RbReO2Cl4 (space group P1)
functional: r2SCAN+rVV10
ρ: 3.95 g/cc
energy above the lowest-energy combination of other phases: 12 meV per atom